Calculated properties

- AcPdTl [P6̄2m]: r²SCAN atomic volume 27 Å3/atom
- Ge₇N₈ [Cm]: r2SCAN+rVV10 atomic volume 13 Å3/atom
- InNa₅Te₃ [P2₁/c]: r2SCAN+rVV10 atomic volume 31 Å3/atom
- Zr3O4S2 [I4/mmm]: HSE06 atomic volume 13 Å3/atom